A freestanding sheet of BiSb3Se6 was studied in optB88-vdW, where its energy of formation equals -0.22 eV/atom. Within DFT (PBE), B2 CoAl (space group Pm-3m) (at 1.5 GPa) (remark: without LO-TO splitting) is found to have a top optical phonon of 332 cm-1.